{"compound": "MgCd₄SeTe₄", "space_group": "R3m", "method": "r2SCAN", "ΔHf [eV per atom]": -0.7}
{"compound": "cesium scandium silver chloride (Cs₂ScAgCl₆)", "space_group": "Fm3̄m", "method": "HSE06", "ΔHf [eV per atom]": -2.0}
{"compound": "YIn2AlP4", "space_group": "I4/mmm", "method": "SCAN+rVV10", "remark": "doubtful: it includes the strain energy of another functional's geometry", "ΔHf [eV per atom]": -0.5}
{"compound": "intermetallic URuGa₅", "space_group": "P4/mmm", "method": "optB86b-vdW", "remark": "not the ground state; doubtful: it includes the strain energy of another functional's geometry", "ΔHf [eV per atom]": -0.3}
{"compound": "intermetallic La₄PtCu₂Pd", "space_group": "Pmm2", "method": "r2SCAN", "ΔHf [eV per atom]": -0.6}
{"compound": "orthorhombic OsB2", "space_group": "Pmmn", "method": "r2SCAN", "ΔHf [eV per atom]": -0.2}
{"compound": "intermetallic Zn₄NiCuGa₂", "space_group": "P4/mmm", "method": "r2SCAN", "ΔHf [eV per atom]": 0.0}
{"compound": "intermetallic Co₂Ni₂CuRu₂", "space_group": "Pm", "method": "r2SCAN+rVV10", "remark": "doubtful: it includes the strain energy of another functional's geometry", "ΔHf [eV per atom]": 0.2}